DFT results

Compound	Space group	Method	Volume [Å^3/atom]
Al3BC	P63/mmc	r2SCAN	12.3